With r2SCAN+rVV10, we obtain for monoclinic K₂UZr₂Te₆ (C2/m) a max. atomic-sphere spin moment ms of 2.58 Bohr magnetons.

Calculations on CrHfN (P4/nmm) with r2SCAN yield a max. atomic-sphere spin moment ms of 1.87 Bohr magnetons.